{"compound": "Pb on In's site in free-standing monolayer InSe", "method": "dielectric-dependent range-separated hybrid r2SCAN", "highest thermodynamically stable charge state [e]": 1, "most negative stable charge state [e]": -1}
{"compound": "gaseous AlMe(NCO)⁺", "system": "singlet, cation of: (isocyanato)(methyl)aluminium", "method": "ωB97X-D3(BJ)", "zero-point energy [eV]": 1.366, "lowest harmonic vibrational frequency [cm⁻¹]": 64, "largest harmonic wavenumber [cm⁻¹]": 3162}
{"compound": "RuO2 adsorbed on Al-terminated RuAl(100) precovered with 20.5 O per nm²", "system": "1.07 nm² cell", "method": "rev-vdW-DF2", "remark": "this method missed its lab check on clean surfaces; the surface itself rearranges; the layer rearranges into a higher form than its reference, and a lower one may exist; an adsorbed state may be short-lived; the layer has a lower arrangement that the search missed; may include a further rebuilding of the surface", "adsorbate binding energy (negative = attractive) [eV]": -1.91, "ΔE_ads relative to the clean surface (positive = weaker adsorption) [eV]": 4.40}
{"compound": "CH3CH(CH3)CH3 adsorbed on Al/Rh-terminated RhAl(110)", "method": "detailed balance with unit sticking on rev-vdW-DF2", "remark": "this method missed its lab check on binding energies", "log₁₀ of the desorption rate coefficient in s⁻¹ at 200 °C": 10.6, "log₁₀ of the desorption rate coefficient in s⁻¹ at 300 °C": 11.4, "log₁₀ of the desorption rate coefficient in s⁻¹ at 400 °C": 11.9}
{"compound": "unsupported (010) thin film of β-phase (C2/m) Ga2O3 with a thickness of 10 cation layers", "system": "indexed in a 12.2 × 3.0 × 5.8 Å basis, double-sided HCl adsorption, 3 per side per 69 Å² cell", "method": "r2SCAN on r2SCAN+rVV10 geometries", "remark": "not checked against measurements; sensitive to the arrangement of H", "magnitude of the vacuum potential step across the slab [eV]": 0.38}
{"compound": "amorphous In-Ga-Zn oxide (In:Ga:Zn = 2:1:3)", "system": "O atom (bonded to 4 Zn; 3.17 Å from the defect) at an O vacancy (charge 0; the missing O was bonded to 2 In, 1 Ga and 1 Zn; nearest metals Ga at 1.7 Å, In at 2.1 Å, In at 2.4 Å, Zn at 2.7 Å and Zn at 2.9 Å)", "method": "LAK on r2SCAN geometries", "remark": "such values missed their lab check; a learned potential made the glass; it may ionize in a larger cell", "¹⁷O NMR quadrupolar coupling parameter C_Q [MHz]": 1.46}
{"compound": "antimony-doped wurtzite AlN (4.17% of cation sites)", "system": "zero stress, one Al46Sb2N48 special quasirandom structure (SQS), single-domain", "method": "LDA", "remark": "not checked against measurements", "elastic constant C11 [GPa]": 372, "elastic constant C12 [GPa]": 140, "elastic constant C13 [GPa]": 108, "elastic constant C33 [GPa]": 354, "elastic constant C44 [GPa]": 98}
{"compound": "gaseous IrCl(CO)2", "system": "name: dicarbonylchloroiridium", "method": "binary-encounter-Bethe (BEB) theory on Hartree-Fock orbitals with an ωB97M-V threshold", "remark": "not checked against measurements; Hartree-Fock's electronic state may differ from DFT's", "maximum total electron-impact ionization cross section [Å²]": 13.1, "incident electron energy at maximum ionization cross section [eV]": 84}
{"compound": "gaseous TiCl3(OiPr)⁺", "system": "doublet, cation of: trichloro(isopropoxo)titanium", "method": "ωB97X-D3(BJ)", "remark": "the ion is at best metastable", "maximum Hirshfeld spin population on a single Cl atom": 0.03, "Hirshfeld spin on the isopropoxo ligand": 0.95}
{"compound": "non-crystalline In–Ga–Zn oxide with [In]:[Ga]:[Zn] = 4:1:1", "system": "In atom (neighbours O at 2.07, 2.12, 2.21, 2.21, 2.25 and 2.37 Å; nearest metal Ga at 3.08 Å; 3.73 Å from the defect) at an O vacancy holding one H (charge 0; as H on metal; the missing O was bonded to 2 In, 1 Ga and 1 Zn; nearest metals Zn at 2.0 Å, In at 2.3 Å, In at 2.3 Å, Ga at 2.3 Å and Ga at 3.3 Å)", "method": "HSE06 on r2SCAN geometries", "remark": "a learned potential made the glass; it may ionize in a larger cell; this form is never the stable one in HSE06", "integrated s spin density within the atom's PAW sphere [electrons]": 0.003, "atomic p spin population (PAW sphere) [electrons]": 0.000, "l = 2 spin population in the atom's PAW augmentation sphere [electrons]": 0.000}
{"compound": "amorphous Si3N4 with 4.3 NH2 and 4.3 NH per nm², carrying the product of Mo(C6H6)2 → Mo(C6H6)* + C6H6", "system": "reaction Mo(C6H6)* + H2 → Mo(H2)* + C6H6 (with the co-reactant's H-H bond parted), supercell area of 1.16 nm²", "method": "rev-vdW-DF2//r2SCAN+rVV10", "remark": "not checked against measurements; its edge-sharing tetrahedra may be unusually reactive; one patch of a glass that a learned potential made; the precursor's own reaction is doubtful; the slab has a lower form", "reaction energy including product desorption, relative to the separated reactants [eV]": 2.32}
{"compound": "SiClCH3* → CH3* + SiCl* on Ru/Si-terminated RuSi(110) with the CsCl structure", "method": "harmonic transition-state theory on r2SCAN+rVV10//rev-vdW-DF2", "remark": "the same calculation in rev-vdW-DF2 missed its lab check on barriers", "log10 k_fwd (s⁻¹) at 200 °C": -0.2, "log10 k_fwd (s⁻¹) at 300 °C": 2.0, "log10 k_fwd (s⁻¹) at 400 °C": 3.6, "log10(k_rev/s⁻¹) at 300 °C, per site at unit coverages": 8.1}